Simulation summary

r²SCAN+rVV10 gives rhombohedral Al2BiSb (aluminum bismuth antimonide) (R3m) a cell volume per atom of 30.5 Å³/atom. r2SCAN gives cubic AcSb (actinium antimonide) (Fm-3m) a cell volume per atom of 39.4 Å³/atom. r²SCANh gives rhombohedral ZnInPTe (R3m) a cell volume per atom of 27.0 Å³/atom. r2SCAN gives tetragonal AgGaSnSiP4 (I-4) a cell volume per atom of 21.4 Å³/atom. r2SCAN predicts that tetragonal Sr-Cu-Zn compound SrCu9Zn4 (I4/mcm) has a cell volume per atom of 14.2 Å³/atom. r2SCAN predicts that tetragonal BaLa2O2F4 (I4/mmm) has a cell volume per atom of 17.2 Å³/atom. r²SCAN+rVV10 gives orthorhombic BiIrSe3 (bismuth iridium selenide) (Pnma) a cell volume per atom of 23.0 Å³/atom. r2SCAN gives Hf2TiB4N (R-3m) a cell volume per atom of 9.8 Å³/atom. r²SCAN+U predicts that NiW2O6 (P42/mnm) has a cell volume per atom of 11.1 Å³/atom. r²SCAN+rVV10 predicts that trigonal Y3SbTe2 (P-3m1) has a cell volume per atom of 29.3 Å³/atom. r2SCAN predicts that orthorhombic RbGdTi2O6 (rubidium gadolinium titanium oxide) (Cmc21) has a cell volume per atom of 12.4 Å³/atom. r2SCAN gives hexagonal Ti4InC3 (titanium indium carbide) (P63/mmc) a cell volume per atom of 12.6 Å³/atom.